Computed values

SrPtSn2Ge in I4mm was studied in r2SCAN, where its CIE 1976 lightness equals 79, its a* equals 1, its CIE b* equals -3 and its CIELAB chroma equals 3.
YNiRuGa2 in I-4m2 was studied in r2SCAN, where its DOS at the Fermi level equals 0.52 per eV per atom.
Within r2SCAN, RbTmP4O12 in P21/c is found to have a main component Vzz of the EFG tensor at Rb of -3.02 ×10²¹ V/m², a Rb quadrupolar asymmetry parameter ηQ of 0.46, a magnitude of CQ(Rb) of 9.74 MHz and a highest nuclear quadrupole resonance frequency of rubidium of 5.04 MHz.
MoAgTlCl6 in P2_1 was studied in r2SCAN+U+rVV10, where its volume magnetization μ0M equals 0.10 T.
Fe3Pd6Al in P21/m was studied in r2SCAN, where its DOS at the Fermi level equals 0.44 per eV per atom.
CuRh4Sc5 in P4/mmm was studied in r2SCAN, where its plasma frequency ωp equals 4.42 eV, its square root of the mean-square Fermi velocity equals 5.85 ×10⁵ m/s, its resistivity–mean free path product (ρλ) equals 15.6 ×10⁻¹⁶ Ω m², its ħω_p,min equals 4.26 eV, its maximum plasma frequency equals 4.71 eV and its resistivity scaling figure of merit ρλ for the best axis equals 14.4 ×10⁻¹⁶ Ω m².
Sc2NiBiO6 in R3 was studied in HSE06, where its computed min. direct gap equals 1.21 eV and its computed energy gap including spin-orbit interaction equals 1.07 eV.
Y3HfGa12 in P4/mmm was studied in r2SCAN, where its reflectivity at 450 nm equals 69 %, its reflectivity at 550 nm equals 67 %, its reflectivity at 633 nm equals 68 % and its reflectivity at 650 nm equals 68 %.
Within r2SCAN, V6InGa in Pm-3 is found to have a Re εr at 633 nm wavelength of 8.5 and an Im(ε) at 633 nm of 25.
Within r2SCAN shifted to the HSE06 gap, CsAsTeO6 in P312 is found to have an ordinary index no at 589 nm (E ⊥ c) of 1.77 and a nc(589 nm) of 1.71.
Within r2SCAN+U+rVV10, MnLiBr4 in P2/m is found to have a net magnetic moment μ of 0.7 μB per atom.
Within r2SCAN, PdK2Te3O12 in R-3m is found to have an average Bader charge of K of 0.92 e, an average Bader charge of Pd of 1.62 e, an average Bader charge of Te of 3.47 e and an average Bader charge of O of -1.15 e.
TiAgLaO4 in P4/nmm was studied in r2SCAN, where its electron DOS mass mde equals 0.80 m_e, its NC (300 K) equals 1.8e+19 per cm³, its spacing of the two lowest CBs equals 0.67 eV, its valence-band hole effective mass equals 1.5 m_e, its hole density-of-states effective mass equals 5.4 m_e and its Nv at room temperature equals 3.2e+20 per cm³.
Within r2SCAN, Zn7AuBa2 in P-4m2 is found to have a ⟨V_Bader⟩(Ba) of 26.6 Å3, a ⟨V_Bader⟩(Au) of 26.6 Å3 and a ⟨V_Bader⟩(Zn) of 20.2 Å3.
Within r2SCAN, Cu5LaP3 in Cmcm is found to have a dNN(Cu–P) of 2.28 Å, a closest Cu–Cu contact distance of 2.43 Å and a dNN(La–P) of 3.02 Å.
Ru2La5Ge in I4/mcm was studied in r2SCAN, where its Re εr at 633 nm wavelength equals 0.99 and its Im(ε) at 633 nm equals 27.
Within r2SCAN, Ni2PdP in Cmcm is found to have an average Bader charge of Ni of 0.17 e, an average Bader charge of Pd of -0.08 e and an average Bader charge of P of -0.26 e.
Within r2SCAN+rVV10, CrNbSe4 in P2/m is found to have a V/N of 22 Å³/atom.
K2TmCO7P in P2_1/m was studied in r2SCAN, where its ΔHf equals -2.6 eV/atom.
NpU3Tl2O12 in R-3m was studied in r2SCAN, where its V/N equals 20 Å³/atom.
NpTl2Te2O8 in P-1 was studied in r2SCAN+U, where its dNN(Np–O) equals 1.79 Å, its dNN(Te–O) equals 1.86 Å and its dNN(Tl–O) equals 2.50 Å.
Ga2Pt4Nb3 in C2/m was studied in r2SCAN, where its bulk elastic modulus equals 227 GPa.
Within r2SCAN, Al8Mo2Si in C2/m is found to have a DOS at the Fermi level of 0.35 per eV per atom.
C14H14CuIN2O2 in Pc was studied in r2SCAN+rVV10, where its ⟨V_Bader⟩(N) equals 13.4 Å3, its ⟨V_Bader⟩(H) equals 6.3 Å3, its ⟨V_Bader⟩(Cu) equals 14.9 Å3, its ⟨V_Bader⟩(C) equals 10.0 Å3, its ⟨V_Bader⟩(O) equals 18.4 Å3 and its ⟨V_Bader⟩(I) equals 46.4 Å3.